DFT results

hexagonal YInAl (P-6m2) was studied in DFT (r2SCAN), where its states at the Fermi level equals 0.38 per eV per atom.
B2 NiAl (Pm-3m) was studied in DFT (r2SCAN), where its states at the Fermi level equals 0.40 per eV per atom.
Within DFT (r2SCAN), monoclinic Sc3MgN (C2/m) is found to have a states at the Fermi level of 0.53 per eV per atom.
tetragonal SrLaZn2 (P4/mmm) was studied in DFT (r2SCAN), where its states at the Fermi level equals 0.65 per eV per atom.
tetragonal Y5Ag4Al (P4/mmm) was studied in DFT (r2SCAN), where its states at the Fermi level equals 0.54 per eV per atom.
rhombohedral Sr3Ag2 (R-3) was studied in DFT (r2SCAN), where its states at the Fermi level equals 0.65 per eV per atom.
tetragonal Ir2ZnGe (P4/mmm) was studied in DFT (r2SCAN), where its states at the Fermi level equals 0.31 per eV per atom.
monoclinic Mg12In5Ga2 (C2/m) was studied in DFT (r2SCAN), where its states at the Fermi level equals 0.33 per eV per atom.
Within DFT (r2SCAN), TaZn2Ga4 (I4/mmm) is found to have a states at the Fermi level of 0.34 per eV per atom.
monoclinic ZnFe2AsO4 (C2/c) was studied in r2SCAN+U, where its states at the Fermi level equals 0.027 per eV per atom.
monoclinic Rb6Br5 (C2/m) was studied in r2SCAN+rVV10, where its states at the Fermi level equals 0.040 per eV per atom.
hexagonal La2Ni2I (P-6m2) was studied in r2SCAN+rVV10, where its states at the Fermi level equals 0.87 per eV per atom.